First-principles data

formula, symmetry, case, method, remark, result
TaC, Fm-3m, "free-standing 1.27 nm diameter [110] nanowire, 36 atoms per repeat, as Ta18C18", PBEsol on rescaled r2SCAN geometries, this method missed its lab check on elements' work functions, Φ 4.67 eV
"Br-adsorbed Ru(10-10) (θ = 13.1 Br/nm², initially adsorbate-free surface)", -, "periodic surface cell, 0.92 nm² in area", r2SCAN+rVV10, "a rebuilt layer, which a real surface needn't reach; r2SCAN+rVV10's magnetism here may be an artefact; this method missed its lab check on level shifts", electron work function 6.12 eV; work function change relative to the unmodified surface 1.26 eV
"F-adsorbed Au(100) (θ = 5.9 F/nm², initially adsorbate-free surface)", -, "periodic surface cell, 1.34 nm² in area", r2SCAN+rVV10, this method missed its lab check on level shifts, electron work function 7.13 eV; work function change relative to the unmodified surface 2.01 eV
TaN, Fm-3m, "free-standing 0.88 nm thick (100) film, 4 atomic layers", r2SCAN meta-GGA, this method missed its lab check on elements' work functions, Φ 2.94 eV
16.4 S atoms nm⁻² on initially bare CoSi2(111) ending in a Si-Co-Si trilayer, -, "periodic surface cell, 1.10 nm² in area", rev-vdW-DF2//r2SCAN+rVV10, "a rebuilt layer, which a real surface needn't reach", electron work function 5.38 eV; work function change relative to the unmodified surface 0.08 eV
Mo3Al, Pm-3n, "freestanding NW (wire axis ∥ [110], D = 0.44 nm), 7 atoms/cell, cell formula Al2Mo5", r2SCAN meta-GGA, "this method missed its lab check on elements' work functions; magnetic here, unlike the bulk, perhaps spuriously; counted from a Fermi level inside its gap", Φ 3.79 eV
OsAl, Pm-3m, "free-standing 0.42 nm thick (110) film, 2 atomic layers", PBEsol on rescaled r2SCAN geometries, this method missed its lab check on elements' work functions, Φ 4.74 eV
"O-adsorbed Pd(111) (θ = 3.8 O/nm², initially adsorbate-free surface)", -, "periodic surface cell, 0.79 nm² in area", rev-vdW-DF2//r2SCAN+rVV10, its electronic state is in doubt; r2SCAN+rVV10 missed its lab check on level shifts; r2SCAN+rVV10's magnetism here may be an artefact, electron work function 5.95 eV; work function change relative to the unmodified surface 0.45 eV
"initially bare Ag(111), after adsorbing 3.5 S per nm²", -, 0.86 nm² cell, RPBE//r2SCAN+rVV10, r2SCAN+rVV10 missed its lab check on level shifts, electron work function 5.44 eV; work function change relative to the unmodified surface 1.18 eV
"N-adsorbed Ir(100) (θ = 3.4 N/nm², initially adsorbate-free surface)", -, "periodic surface cell, 1.18 nm² in area", r2SCAN+rVV10, "a rebuilt layer, which a real surface needn't reach; this method missed its lab check on level shifts", electron work function 5.60 eV; work function change relative to the unmodified surface -0.14 eV
NiAl, Pm-3m, "unsupported (110) film with a thickness of 5.06 nm, made, 25-atomic-layer-thick film", r2SCAN meta-GGA, this method missed its lab check on elements' work functions, Φ 4.87 eV
an adlayer of atomic O on Rh(100), -, 1.16 nm² cell, rev-vdW-DF2, "the surface itself rearranges; may be far too high, as forms that rebuild the surface were set aside", work function at a coverage of 13.8 per nm² 6.52 eV; layer-averaged Bader charge of the adsorbates at a surface density of 13.8 nm⁻² -0.71 e; work function at a coverage of 16.3 per nm² 7.17 eV; layer-averaged Bader charge of the adsorbates at a surface density of 16.3 nm⁻² -0.67 e; work function at a coverage of 17.2 per nm² 7.08 eV; layer-averaged Bader charge of the adsorbates at a surface density of 17.2 nm⁻² -0.66 e